First-principles data

We ran PBE+D3(BJ) on TaZrTe3S in Pm and found that its density is 7.505 g/cm³, its mean distance to the nearest neighbour is 2.654 Å, its lattice constant a is 6.375 Å, its lattice constant b is 3.659 Å, its lattice constant c is 6.517 Å and its β of the conventional cell is 90.46 °.

We ran PBEsol on Fe7 Nb5 Ta1 in R3m and found that its density is 9.815 g/cm³, its mean distance to the nearest neighbour is 2.531 Å, its lattice constant a is 4.808 Å, its lattice constant c is 26.27 Å, its mean distance from Ta to its 14 nearest neighbours is 2.884 Å and its mean distance from Nb to its 14 nearest neighbours is 2.833 Å.